Calculated properties

Calculations on ordered InP0.8Sb0.2 [I-4m2, No. 119] (-3% biaxial strain in the (001) plane) with r²SCAN (remark: without LO-TO splitting) yield a highest optical phonon frequency at Γ of 338 cm^-1.
With HSE06, we obtain for ScSi2 [Cmcm] (remark: without LO-TO splitting) a highest optical phonon frequency at Γ of 451 cm^-1.
Calculations on MgGeP2 [Pna21, No. 33] with r²SCAN (remark: without LO-TO splitting) yield a highest optical phonon frequency at Γ of 390 cm^-1.
With PBEsol, we obtain for BaPt4Cd [F-43m, No. 216] (-2% biaxial strain in the (001) plane) (remark: without LO-TO splitting) a highest optical phonon frequency at Γ of 218 cm^-1.
Calculations on tetragonal SrHfO3 [I4/mcm, No. 140] (+1.5% biaxial strain in the (110) plane, other dimensions held) with PBEsol (remark: without LO-TO splitting) yield a highest optical phonon frequency at Γ of 786 cm^-1.
Calculations on ordered Al0.6Ga0.4Sb0.4As0.6 [Cm, No. 8] (-0.5% biaxial strain in the (001) plane) with HSE06 (remark: without LO-TO splitting) yield a highest optical phonon frequency at Γ of 361 cm^-1.
Calculations on CuAuZnPbSe4 [I-4, No. 82] with r²SCAN (remark: without LO-TO splitting) yield a highest optical phonon frequency at Γ of 202 cm^-1.
Calculations on Sb2S2Se [R-3m, No. 166] (at 1 GPa) with r2SCAN+D3(BJ) (remark: without LO-TO splitting) yield a highest optical phonon frequency at Γ of 289 cm^-1.
With MACE-MPA-0 (machine-learned potential), we obtain for Ca3Hg2Ga [P4/mmm, No. 123] (remark: without LO-TO splitting) a highest optical phonon frequency at Γ of 159 cm^-1.
Calculations on MnAgGa [P63/mmc, No. 194] with PET-OMat-S (machine-learned potential) (remark: without LO-TO splitting) yield a highest optical phonon frequency at Γ of 205 cm^-1.
Calculations on BaZnO2 [P3121, No. 152] with r²SCAN (remark: without LO-TO splitting) yield a highest optical phonon frequency at Γ of 628 cm^-1.
With HSE06, we obtain for Pb2CdSnTe4 [P4mm, No. 99] (remark: without LO-TO splitting) a highest optical phonon frequency at Γ of 123 cm^-1.
Calculations on W3NbC2N2 [Pmm2, No. 25] with PBEsol (remark: without LO-TO splitting) yield a highest optical phonon frequency at Γ of 691 cm^-1.
With PBEsol, we obtain for LiSrAs [P63/mmc, No. 194] (remark: without LO-TO splitting) a highest optical phonon frequency at Γ of 391 cm^-1.
Calculations on Y2MoNbSi2 [P-4m2] with PBEsol (remark: without LO-TO splitting) yield a highest optical phonon frequency at Γ of 338 cm^-1.
With PBEsol, we obtain for ScPt2Ni [P4/mmm, No. 123] (remark: without LO-TO splitting) a highest optical phonon frequency at Γ of 266 cm^-1.
Calculations on ZrNbMo2N4 [Pmm2, No. 25] with PBEsol (remark: without LO-TO splitting) yield a highest optical phonon frequency at Γ of 650 cm^-1.
Calculations on RbLi2AsBr6 [R-3] with PET-OMAD-S (machine-learned potential) (remark: without LO-TO splitting) yield a highest optical phonon frequency at Γ of 288 cm^-1.
Calculations on Zn8PdPt [P4/m, No. 83] with MACE-MPA-0 (machine-learned potential) (remark: without LO-TO splitting) yield a highest optical phonon frequency at Γ of 176 cm^-1.
With r²SCAN, we obtain for Ti2CuPd5 [I4/mmm, No. 139] (-3.6% biaxial strain in the (001) plane) (remark: without LO-TO splitting) a highest optical phonon frequency at Γ of 265 cm^-1.
With optB88-vdW, we obtain for SnSi2CGe2 [Imm2, No. 44] (remark: without LO-TO splitting) a highest optical phonon frequency at Γ of 502 cm^-1.
With PBEsol, we obtain for K2SrCd2S4 [C2/m] (on the lattice of K2SrZn2S4) (remark: without LO-TO splitting) a highest optical phonon frequency at Γ of 321 cm^-1.
Calculations on IrRhAl4 [C2/m, No. 12] with PBEsol (remark: without LO-TO splitting) yield a highest optical phonon frequency at Γ of 437 cm^-1.
Calculations on BaHfSb2O8 [P-3m1, No. 164] with SevenNet-0 (machine-learned potential) (remark: without LO-TO splitting) yield a highest optical phonon frequency at Γ of 882 cm^-1.
With PBEsol+D3(BJ), we obtain for Sb2Se2Te [R-3m, No. 166] (remark: without LO-TO splitting) a highest optical phonon frequency at Γ of 197 cm^-1.
With PBEsol, we obtain for Sr2Li2CoO2S2 [I4/mmm, No. 139] (+1.5% uniaxial strain along [001], other dimensions held) (remark: without LO-TO splitting) a highest optical phonon frequency at Γ of 566 cm^-1.
Calculations on tetragonal CHN (at 4.5 GPa) with PET-OMAD-S+D3(BJ) (machine-learned potential) (remark: without LO-TO splitting) yield a highest optical phonon frequency at Γ of 3020 cm^-1.
Calculations on rocksalt HfC (+0.5% uniaxial strain along [110]) with r²SCAN (remark: without LO-TO splitting) yield a highest optical phonon frequency at Γ of 424 cm^-1.
Calculations on RbPN2 [Fd-3m, No. 227] with r²SCAN (remark: without LO-TO splitting) yield a highest optical phonon frequency at Γ of 1280 cm^-1.
Calculations on ordered Ba0.25Sr0.75NiSi [I4mm, No. 107] (+2.25% biaxial strain in the (100) plane) with PET-OMAD-S (machine-learned potential) (remark: without LO-TO splitting) yield a highest optical phonon frequency at Γ of 358 cm^-1.
Calculations on NaCaYF6 [P3] with PET-MAD-S 1.6 (machine-learned potential) (remark: without LO-TO splitting) yield a highest optical phonon frequency at Γ of 434 cm^-1.
Calculations on ordered Hg0.5Zn0.5S0.5Se0.5 [R3m, No. 160] (-1.5% biaxial strain in the (0001) plane) with PBEsol (remark: without LO-TO splitting) yield a highest optical phonon frequency at Γ of 299 cm^-1.